Computed values

compound	symmetry	system	functional	work function Φ [eV]
MoIr5	C2/m	(100) surface plane, film 12.2 angstroms in thickness	r²SCAN+SOC	4.85